Computed values

amorphous multicomponent oxide with In, Ga and Zn cations in a mole ratio of 3:1:2, In atom (neighbours O at 2.14, 2.17, 2.18, 2.24 and 2.27 Å; H at 1.93 Å; nearest metal Zn at 3.19 Å; 1.93 Å from the defect) at an O vacancy with one H 2.2 Å away (charge 0; as H on metal; the missing O was bonded to 2 In and 1 Ga; the metals nearest to the vacant site are Ga at 1.7 Å, In at 2.0 Å, In at 2.4 Å, Ga at 3.4 Å and Zn at 3.5 Å) by LAK on r2SCAN geometries (remark: a learned potential made the glass; this form is never the stable one in HSE06) => s-orbital spin population in the atom's PAW sphere 0.009 electrons, n_p↑ − n_p↓ within the atomic PAW sphere 0.013 electrons, atomic d spin population ρ_d within the PAW radius 0.005 electrons
SiO2 cluster model Si(OH)2F-OSi(OH)3 in the intermediate state of its Si–O bond-breaking reaction with F⁻ in water, 2 further explicit waters, etchant at 1 mol/L, associative path; at this point: adduct by B3LYP-D4/C-PCM => Si-O bond distance (bond to the leaving group) 1.668 Å
hexagonal gallium nitride, complex of fluorine replacing nitrogen and scandium replacing gallium, ground-state configuration in each charge state by DFT-r2SCAN (remark: not checked against measurements) => P_min (q = 0), lowest principal value of the elastic dipole tensor P_ij (P > 0 for expansion) 8.2 eV, median of the three elastic dipole tensor eigenvalues for the defect with charge 0 (positive when the crystal tends to expand) 10.7 eV, highest principal component of the elastic dipole tensor, P_max (charge state 0, positive for expansion of the host) 16.1 eV
aqueous [Hf(C3H2O4)(OH)(H2O)5]⁺, square antiprismatic, singlet, ligand bound by 2 carboxyl O; ligand, in any protonation state: malonate by B3LYP-D4/C-PCM with no outer waters => O–H bond length for the most positively charged H 0.972 Å, E_ZPE 501.5 kJ mol⁻¹, number of atoms coordinated to Hf 8
aqueous [Mg(NO3)(OH)(H2O)4] complex, octahedral, singlet, ligand bound by 1 O; ligand, in any protonation state: nitrate by B3LYP-D4/C-PCM with no outer waters => Mg-O(ligand) coordination bond length 2.160 Å, bond length R(Mg–OH) 1.954 Å, shortest Mg–O_w bond distance 2.120 Å, length of the longest magnesium–water bond 2.135 Å
the gas-phase ion-pair formation e⁻ + YCl2(OtBu) → YCl2⁻ + OtBu⁺ (rearranged) + e⁻ by PBE0-D3(BJ)//ωB97X-D3(BJ) (remark: not checked against measurements) => 0 K thermochemical limit for the reaction 9.53 eV
Ni-for-Si substitution at the Σ5 (310)[001] STGB of fluorite-structured CoSi2, 1.12 solute atoms/nm² by LAK + Landauer transport (remark: the same calculation in r2SCAN missed its lab check on pure metals' clean boundaries; a lower structure may exist; may not be converged) => Δγ_GB (specific resistance change from the clean GB) -0.21 fΩ m², specific resistance (resistance × area) 2.26 fΩ m², electron reflection coefficient R (mean) 64.0 %, area-normalized Landauer conductance 0.2828 ×10¹⁵ S/m²
monoclinic hafnia, complex of aluminum replacing hafnium and the oxygen vacancy, 4-coordinate O site, mean O–Hf bond length 2.20 Å, spin-only moments 0 μB (charge -1) and 1 μB (charge -2) by DFT-HSE06 (remark: the pair isn't bound at some charges) => (1-/2-) level relative to the valence band maximum 5.61 eV, (1-/2-) level's depth below the conduction band minimum 0.11 eV
cubic BAs in F-43m, Mn on B's site by DD-RSH-CAM (remark: this method missed its lab check on levels) => emission FWHM at room temperature for electron capture in charge state 0 0.23 eV
amorphous multicomponent oxide with In, Ga and Zn cations in a mole ratio of 1:3:2, O atom (bonded to 1 In, 1 Ga and 2 Zn at 1.93 to 2.22 Å), quenched structure 6, no defects by DFT-r2SCAN (remark: such values missed their lab check; a learned potential made the glass) => electric quadrupole coupling constant C_Q of the O-17 nucleus -2.82 MHz, EFG asymmetry parameter η 0.51
amorphous multicomponent oxide with In, Ga and Zn cations in a mole ratio of 2:1:1, In atom (bonded to 6 O; 2.50 Å from the defect) at interstitial H (charge -1; as a hydroxyl; nearest metals Ga at 2.4 Å, In at 2.5 Å, Ga at 2.7 Å, Zn at 2.7 Å and In at 2.7 Å) by HSE06 on r2SCAN geometries (remark: such values missed their lab check, which had only other elements; a learned potential made the glass; metals trap two of the electrons, and in HSE06 such forms are almost never as stable as charge +1; includes a lasting rearrangement of the glass) => ¹¹⁵In quadrupolar coupling constant C_Q -79 MHz
single Mn atom on suspended monolayer h-BN with a B monovacancy, 4% biaxial tension applied by r2SCAN+rVV10 (remark: not checked against measurements; leaving the opening costs more) => E_b for penetration through the sheet, from the landing site 0.18 eV
wurtzite aluminum nitride in P63mc, sodium replacing aluminum, N↑ − N↓ equivalent to 2 μB at q = +2 and 3 μB at q = +1 by HISS (remark: the spin is unsure; may be a broken-symmetry spin state; such values missed their lab check) => vertical luminescence energy for conduction-band electron capture, initial defect charge +2 5.36 eV, E_opt (vertical), hole photoionization to the valence band from charge +2 1.26 eV
clean (111) surface of copper, W atom (in ClO2W; bonded to 2 O and Cl, and to Cu of the surface) of reacted WO2Cl2 (split into ClO2W (on Cu) and Cl (on Cu)), adsorbed at a surface density of 1.14 × 10¹⁴ per cm² by r2SCAN ΔSCF on r2SCAN+rVV10 geometries (remark: not checked against measurements; other products may be lower; less sure for a transition metal in a compound) => work-function-corrected W 4f7/2 BE shift (adsorbate-free surface Φ added) relative to W coordinated by 2 O and 2 Cl in gas-phase WO2Cl2 -4.48 eV, W 4f7/2 initial-state CLS (vs. W bonded to 2 O and 2 Cl in gas-phase WO2Cl2, adsorbate-free surface work function added) -0.84 eV, final-state (screening) part of the W 4f7/2 shift (relative to W bonded to 2 O and 2 Cl in gaseous WO2Cl2, after adding the adsorbate-free surface's work function) -3.64 eV
Al(CH3CH(CH2)CH3)2(CH3) adsorbed on Al-terminated D023-ZrAl3(110) by rev-vdW-DF2 (remark: this method missed its lab check on binding energies; some starts fell apart, so it may be short-lived) => adsorption free energy in the harmonic approximation at 200 °C and 10 Pa 0.11 eV, adsorption free energy in the harmonic approximation at 300 °C and 10 Pa 0.43 eV, adsorption free energy in the harmonic approximation at 400 °C and 10 Pa 0.75 eV
H at an interstitial site in amorphous In-Y oxide (In:Y = 5:1 at. ratio), E_F at the CBM, referenced to ½H2 by DD-PBE0 (remark: a learned potential made the glass; not checked against measurements) => site-to-site standard deviation of the formation energy in charge state +1 0.26 eV, standard deviation of E_form across sites for q = -1 (only the hydride included at q = -1) 0.36 eV
cubic gallium arsenide, gold replacing gallium, charge state -2 by DFT-r2SCAN (remark: such values missed their lab check, which had only other elements; one k-point can split like atoms by about 0.3 eV) => Ga 2p binding-energy shift from the defect-free crystal in the initial-state approximation (average of 11 atoms 4.0 Å from the defect center) -0.59 eV
polar Pca2₁ HfO2 containing Y on 6.25% of cation sites together with compensating O-site vacancies on 1.56% of O sites, (111) film, equibiaxial strain 0%, one SQS realization, cell contents Hf30Y2O63 by r2SCAN+rVV10 => mean anion polar displacement (fluorite reference) 0.271 Å, in-plane film stress, averaged over the two in-plane directions (tensile > 0) 0.3 GPa
wurtzite AlN co-doped with Zn (16.7% of cation sites) and Si (16.7% of cation sites), ε = 0% (biaxial), (0001) film, Al32Zn8Si8N48 SQS supercell, collective wurtzite-to-wurtzite inversion via the layered-hexagonal geometry by DFT-r2SCAN (remark: not checked against measurements) => energy barrier for polarization reversal 511.0 meV per formula unit, energy difference between the reversed and initial states at fixed dopant positions 0.1 meV per formula unit, spontaneous polarisation along c, taken as half the switched charge 137.7 μC/cm²
O at the Σ5 (310)[001] symmetric tilt grain boundary in fcc Au, one solute atom per 0.54 nm² by DFT-r2SCAN (remark: not checked against measurements; may depend strongly on the coverage) => ΔE_seg,FS from interstitial bulk Au, minimum-energy site on either fracture surface, negative if bound -1.47 eV
V_O + 2H defect close to the Al2O3/Ge(001) interface, 0.4 Å into amorphous Al2O3 from interface 1, the upper Ge(001) face against Al2O3 by DFT-HSE06 (remark: one site in one model; the passivant doesn't stay bonded at the defect; not checked against measurements) => passivation reaction energy referenced to molecular H2 (E_F at Ge mid-gap, negative = exothermic) -1.19 eV
the reaction Mo(CH3NCH2)(N(CH3)2)3* → Mo(N(CH3)2)3* + CH3NCH2* on Mo/Si-terminated tetragonal MoSi2(110) by harmonic transition-state theory on optB88-vdW//rev-vdW-DF2 (remark: the same calculation in rev-vdW-DF2 missed its lab check on barriers) => log10 of the forward rate coefficient in s⁻¹ at 200 °C 3.9, log10 of the forward rate coefficient in s⁻¹ at 300 °C 5.6, log10 of the forward rate coefficient in s⁻¹ at 400 °C 6.8, log10 of the site-normalized backward rate constant in s⁻¹ at unit coverages, 300 °C -3.5
SiHCl3 on Ni/Si-terminated NiSi(111) with 6.9 preadsorbed Cl atoms/nm², lateral cell area: 1.16 nm² by optB88-vdW//rev-vdW-DF2 (remark: the same calculation in rev-vdW-DF2 missed its lab check on clean surfaces) => adsorption energy E_ads (negative = bound) -0.52 eV, adsorption energy relative to that on the clean surface (positive = destabilized) -0.02 eV
ZrSiO4 in I41/amd, Ni on Si's site by DFT-HSE06 (remark: a charge may not be stable; the carriers may be the host's own; this method missed its lab check) => most positive thermodynamically stable charge state 2 e, minimum stable charge state -3 e
reaction Rh(acac)(cod)* → Rh(cod)* + acac* on Rh(111) precovered with 10.2 Si per nm², 1.57 nm² cell, acac: acetylacetonate, cod: 1,5-cyclooctadiene by harmonic transition-state theory on rev-vdW-DF2 (remark: this method missed its lab check on clean surfaces' barriers; only an estimate, as no saddle converged; may be too fast, as any rise to the separated fragments isn't counted) => log10 of the probability of reaction per surface impingement from the gas at 300 °C 0.0
Ru2Al3 in I4/mmm, magnesium replacing ruthenium, chemical-potential range limited by precipitation of the pure elements or by vacancies forming spontaneously, without other compounds as competing phases by optB86b-vdW on r2SCAN geometries (remark: not checked against measurements) => dissolution energy of Mg from bulk Mg (Ru-rich) 1.93 eV, dissolution energy of Mg from bulk Mg (Al-rich) 0.26 eV
amorphous Hf2Si2O5N2, reaction Si-O + NH3 → Si-NH2 + H-O of one molecule with one Si-O bond, at one 1.65 Å bond picked as typical, with the attacked Si bonded to 2 O and 2 N, and the leaving O to 1 Si and 2 Hf at angles of 85° and 133° to the bond by PBE0-D3(BJ) on r2SCAN+rVV10 geometries (remark: the same calculation in r2SCAN+rVV10 missed its lab check on reaction energies; a learned potential made the glass; other bonds change too; the search is unsure in glasses with a metal; includes a lasting rearrangement of the glass) => E(product) − E(empty glass) − E(free molecule) 1.06 eV
amorphous In-Ga-Zn oxide (In:Ga:Zn = 3:2:1), O atom (neighbours Ga at 1.87 Å (which has 5 O), Zn at 2.02 Å (4 O), Zn at 2.03 Å (5 O), In at 2.20 Å (6 O)), defect-free, quenched sample 1, 1 eV broadening, energy scale calibrated to ZnO's measured peak by r2SCAN with half a core hole (remark: not checked against measurements; a learned potential made the glass) => O K-edge XAS peak cross-section (1st of 2 peaks) 1.21 Mb, peak absorption cross section at the oxygen K edge (2nd peak out of 2) 0.52 Mb
extra Y atom in amorphous fluorosilicate glass (SiOF) with 7% F, charge +3, Fermi level at the gap centre, ⟨lowest-energy site⟩ averaged over the simulation cells by DFT-r2SCAN (remark: not checked against measurements; the glass is a bond-switching model) => solution energy referenced to bulk Y 0.96 eV, solution energy referenced to the isolated Y atom -3.15 eV
Pd2Al3 in P-3m1, D5₁₃ structure, (10-11)[-12-10] shear, all other stress components relaxed by DFT-r2SCAN (remark: the indices depend on the axes' setting, which may be turned 180° about c from the usual one) => E_strain at shear strain γ = 21% 148.9 meV atom⁻¹
amorphous multicomponent oxide with In, Ga and Zn cations in a mole ratio of 5:1:3, O atom (bonded to 3 In and 1 Zn; 1.85 Å from the defect) at an O vacancy (charge +2; the missing O was bonded to 2 In and 2 Zn; nearest metals In at 2.1 Å, Zn at 2.4 Å, In at 2.5 Å, Zn at 2.7 Å and Zn at 2.9 Å) by HSE06 on r2SCAN geometries (remark: such values missed their lab check; a learned potential made the glass; includes a lasting rearrangement of the glass) => electric quadrupole coupling constant C_Q of the O-17 nucleus 2.65 MHz
4H-silicon carbide, complex of magnesium replacing silicon and the carbon self-interstitial, 4H, q = +1, Cs symmetry by RPBE at r2SCAN's lattice => minimum C-C bond distance at the defect site 1.520 Å, mean Mg–C distance (defect Mg to 2 C neighbours) 1.908 Å